Computed values

According to DFT-HSE06, the (Y_Hf + Mg_Hf) complex in monoclinic hafnium oxide (charge 0, spin 1/2, about C1 symmetry, nucleus: O with 1 O at 1.32 Å, 1 Hf at 2.29 Å and 1 Mg at 2.30 Å, with the most spin) has a principal component of A(¹⁷O) with the smallest absolute value of 37.2 MHz, a ¹⁷O principal hyperfine coupling constant (middle by magnitude) of 40.6 MHz, a largest-magnitude principal value of the ¹⁷O hyperfine tensor of -203 MHz and a core contribution to the ¹⁷O Fermi contact term of 66.3 MHz.
According to r2SCAN+rVV10, the band of the skeletal bend at C bonded to three C and Ru (mixed with the C-C stretch of CH3 bonded to C; the highest in wavenumber of 4 such; one mode per cell) at the reacting site after the step O-H* + Ru(EtCp)(dmpd) → O-Ru(dmpd)* + EtCpH (dmpd = 2,4-dimethylpentadienyl) on α-cristobalite SiO2(101) with a single-silanol density of 4.9 nm⁻² (in-plane cell area of 1.6 nm²) (remark: the product may have lower forms) has a fraction of the band's vibrational character from the assigned motion of 24 %.